| Crystal | System | Theory | Remark | ¹⁷O hyperfine coupling (A$_{xx}$ + A$_{yy}$ + A$_{zz}$)/3 [MHz] | Anisotropic ¹⁷O hyperfine coupling constant b (A∥ = a + 2b) [MHz] | e²qQ/h for ¹⁷O [MHz] | EFG asymmetry parameter η | ∫(ρ↑ − ρ↓) dV over the atom's Voronoi cell [electrons] | s contribution to the site's PAW-sphere spin magnetisation [electrons] |
|---|---|---|---|---|---|---|---|---|---|
| m-HfO$_{2}$ | Sc substitutional on Hf adjacent to a Lu substitutional on Hf, charge -1, spin 1/2, about C1 symmetry, nucleus: O with 2 Hf at 2.03 to 2.12 Å and 1 Sc at 2.06 Å, 2.73 Å from the atom with the most spin | HSE06 | this charge is never the stable one | -10.7 | -9.70 | -1.06 | 0.60 | 0.056 | 0.002 |